Calculated properties

1. HfO2, recoiling O atom, monoclinic baddeleyite structure, axes a < b < c, β = 99°, bonded to 4 Hf, 192-atom cell at 0 K, kicked along [1 0.58 -0.25], 31° from pointing at a bonded neighbour, on a line that passes 1.0 Å from the O atom 2.8 Å ahead, one trajectory after a recoil of 35.7 eV: PBEsol on r2SCAN geometries (remark: not checked against measurements) stored energy of the relaxed damage 5.17 eV
2. AlF3, recoiling F atom, α-AlF3 structure, bonded to 2 Al, 176-atom cell at 0 K, kicked along [-0.58 -0.37 0.94 1], 82° from pointing at a bonded neighbour, on a line that passes 0.9 Å from the F atom 2.8 Å ahead: r2SCAN molecular dynamics (remark: not checked against measurements) stored defect energy after relaxation (18.8 eV PKA) 5.33 eV, stored defect energy after relaxation (20.6 eV PKA) 5.47 eV
3. gallium nitride (No. 186), Ga PKA, wurtzite structure, bonded to 4 N, 192-atom cell at 0 K, kicked along [0.78 0.11 -0.89 -1], 52° from pointing at a bonded neighbour, on a line that passes 1.1 Å from the Ga atom 4.4 Å ahead: r2SCAN molecular dynamics (remark: not checked against measurements) stored defect energy after relaxation (29.7 eV PKA) 11.37 eV
4. AlAs (F-43m), recoiling As atom, bonded to 4 Al, 144-atom cell at 0 K, kicked along [0.75 0.4 1], 54° from pointing at a bonded neighbour, on a line that passes 1.4 Å from the As atom 3.8 Å ahead: r2SCAN molecular dynamics (remark: not checked against measurements) stored defect energy after relaxation (17.2 eV PKA) 7.93 eV
5. gallium antimonide (No. 216), Sb PKA, bonded to 4 Ga, 144-atom cell at 0 K, kicked about 3° off [110], 33° from pointing at a bonded neighbour, on a line that passes 0.2 Å from the Sb atom 4.3 Å ahead, one trajectory after a recoil of 15.7 eV: PBEsol on r2SCAN geometries (remark: not checked against measurements) stored energy of the relaxed damage 2.85 eV